Calculated properties

monoclinic InNbO$_4$, In antisite on the Nb site, in the growth regime where the defect forms most readily; r²SCAN with HSE06 band edges; defect formation energy of the +4 charge state for E$_F$ at the valence band edge: 1.40 eV; defect formation energy of the +3 charge state for E$_F$ at the valence band edge: 1.69 eV; defect formation energy of the +2 charge state for E$_F$ at the valence band edge: 2.27 eV; defect formation energy of the +1 charge state for E$_F$ at the valence band edge: 3.45 eV; defect formation energy of the -1 charge state for E$_F$ at the valence band edge: 5.12 eV; defect formation energy of the -2 charge state for E$_F$ at the valence band edge: 6.76 eV
Ni$_2$PtCu$_3$ in No. 166; r2SCAN; electric field gradient (EFG) V$_{zz}$ at platinum nuclei: 1.52 ×10²¹ V/m²; EFG asymmetry parameter η at the Pt site: 0.00
Pr3Pd6Sb5 in Pmmn, neutral Sb vacancy, site 2a at 0.25 0.25 0.84, Sb-rich; r2SCAN; defect formation energy without geometry optimisation: 2.67 eV
fergusonite terbium orthotantalate, Zr_Tb; HSE06 (remark: 4f levels left out); trap depth E$_c$ − E$_t$ (0/-): 0.44 eV